First-principles data

Task: estimate the DFT-r2SCAN result for MgZn4Se2Te3 [R3m] ([11-20] axis strained uniaxially by +1%).
Answer: direction-averaged hole mass m_h (harmonic mean) 0.304 m0, ΔE vs. the undeformed cell 0.491 meV per atom and uniaxial stress (tension positive) 0.627 GPa

Q: What does DFT (LDA) give for C6H5BrN2 [P-1] (P = 1 GPa) (remark: doubtful)?
A: The direction-averaged hole mass m_h (harmonic mean) is 3.436 m0.

Task: estimate the mBJ result for SrSnO3 [Imma] (+2% (100) biaxial strain) (remark: doubtful).
Answer: direction-averaged hole mass m_h (harmonic mean) 1.661 m0

Task: estimate the DFT-r2SCAN result for Sc2S2Se [Immm] (+3% shear strain between [001] and [100]) (remark: doubtful).
Answer: direction-averaged hole mass m_h (harmonic mean) 0.357 m0

Q: What does mBEEF give for Cd4HgS4Te [Cm] (remark: doubtful)?
A: The direction-averaged hole mass m_h (harmonic mean) is 0.510 m0.

Q: What does r²SCAN-L give for SrAsH [R3m] (-0.75% (0001) biaxial strain)?
A: The direction-averaged hole mass m_h (harmonic mean) is 0.304 m0, the median optical transition energy is 4.345 eV, the ΔE vs. the undeformed cell is 0.710 meV per atom and the mean in-plane stress σ_∥ (positive = tensile) is -0.578 GPa.

Q: What does r²SCAN+rVV10 give for MgHg2S2Se [C2]?
A: The direction-averaged hole mass m_h (harmonic mean) is 0.677 m0.

Q: What does DFT-PBEsol give for MgBeCd4Se6 [P3m1]?
A: The direction-averaged hole mass m_h (harmonic mean) is 0.248 m0.

Q: What does DFT-PBEsol give for Rb2LaYO4 [P2/m]?
A: The direction-averaged hole mass m_h (harmonic mean) is 1.076 m0 and the median optical transition energy is 8.601 eV.

Task: estimate the rVV10 result for C9H11ClN2O [P-1] (P = 0.5 GPa) (remark: doubtful).
Answer: direction-averaged hole mass m_h (harmonic mean) 1.726 m0

Task: estimate the AK13 result for Sn3O4 [P21/c] ([001] axis strained uniaxially by -1.5%).
Answer: direction-averaged hole mass m_h (harmonic mean) 3.516 m0

Task: estimate the v2-sregTM result for CdSnSi2O7 [C2].
Answer: direction-averaged hole mass m_h (harmonic mean) 1.822 m0 and median optical transition energy 10.82 eV

Q: What does TASK give for ZnSnO3 [P4/mbm]?
A: The direction-averaged hole mass m_h (harmonic mean) is 1.585 m0 and the median optical transition energy is 9.628 eV.

Task: estimate the rVV10 result for C6H4ClNO [P21] (remark: doubtful).
Answer: direction-averaged hole mass m_h (harmonic mean) 2.245 m0

Q: What does DFT-r2SCAN give for CdSiP2 chalcopyrite?
A: The direction-averaged hole mass m_h (harmonic mean) is 0.295 m0.
Measurements on CdSiP2 (I-42d) find a hole mass of 0.7 m_e (chalcopyrite).

Task: estimate the DFT-r2SCAN result for PbCd3Te4 [R3m] (on the lattice of PbZn3Te4).
Answer: direction-averaged hole mass m_h (harmonic mean) 0.430 m0

Task: estimate the BEEF-vdW result for cubic Rb2KYF6 (remark: doubtful).
Answer: direction-averaged hole mass m_h (harmonic mean) 6.312 m0

Q: What does DFT-HSE06 give for LaGeNbO6 [P-31c] (remark: doubtful)?
A: The direction-averaged hole mass m_h (harmonic mean) is 1.808 m0.

Task: estimate the DFT-PBEsol result for CeNF [R-3m].
Answer: direction-averaged hole mass m_h (harmonic mean) 1.476 m0, G_VRH 62.62 GPa, E_Hill 162.5 GPa, single-crystal elastic constant C11 226.7 GPa and single-crystal elastic constant C12 102.1 GPa

Task: estimate the MVS result for TiPt2S4Te2 [C2/m] (remark: doubtful: the gap is so narrow that the bands may be inverted).
Answer: direction-averaged hole mass m_h (harmonic mean) 0.291 m0

Task: estimate the r²SCAN+rVV10 result for C5FeSe5 [C2/c] (+1% (100) biaxial strain).
Answer: direction-averaged hole mass m_h (harmonic mean) 1.177 m0

Q: What does DFT-r2SCAN give for Al2SSe2 [I41md] ([110] axis strained uniaxially by -2.4%)?
A: The direction-averaged hole mass m_h (harmonic mean) is 0.670 m0, the ΔE vs. the undeformed cell is 0.669 meV per atom and the uniaxial stress (tension positive) is -0.304 GPa.

Q: What does MGGAC give for Bi3O4At [P4/mmm]?
A: The direction-averaged hole mass m_h (harmonic mean) is 0.569 m0 and the median optical transition energy is 5.795 eV.

Task: estimate the DFT (LDA) result for CdMg3O4 [Pmm2] (remark: doubtful).
Answer: direction-averaged hole mass m_h (harmonic mean) 2.166 m0

Q: What does rev-vdW-DF2 give for ZrSnPt2Se8 [P1] (remark: doubtful: the gap is so narrow that the bands may be inverted)?
A: The direction-averaged hole mass m_h (harmonic mean) is 0.439 m0.

Q: What does optPBE-vdW give for Sc2In2SeS5 [Cm]?
A: The direction-averaged hole mass m_h (harmonic mean) is 0.622 m0.

Q: What does PBEsol+D3 give for NaBrF2 [R-3m] (at 10 GPa) (remark: doubtful)?
A: The direction-averaged hole mass m_h (harmonic mean) is 0.832 m0.

Task: estimate the DFT (LDA) result for Cs2Rb2Mg4Sb3As [I4mm].
Answer: direction-averaged hole mass m_h (harmonic mean) 0.479 m0

Task: estimate the non-SCC DFTB+LJ (tight binding) result for h-BN [P63/mmc] (remark: doubtful).
Answer: direction-averaged hole mass m_h (harmonic mean) 0.936 m0

Task: estimate the DFT-r2SCAN result for CdBeSSe [R3m].
Answer: direction-averaged hole mass m_h (harmonic mean) 0.424 m0

Q: What does DFT-r2SCAN give for Cs2La2TeSe3 [P3m1] (+1% (11-20) biaxial strain)?
A: The direction-averaged hole mass m_h (harmonic mean) is 0.795 m0, the ΔE vs. the undeformed cell is 1.313 meV per atom and the mean in-plane stress σ_∥ (positive = tensile) is 0.586 GPa.

Q: What does r²SCAN+D3(BJ) give for Ca2PbI6 [P-31m]?
A: The direction-averaged hole mass m_h (harmonic mean) is 1.479 m0, the G_VRH is 7.28 GPa, the E_Hill is 18.44 GPa, the single-crystal elastic constant C11 is 30.72 GPa and the single-crystal elastic constant C12 is 8.67 GPa.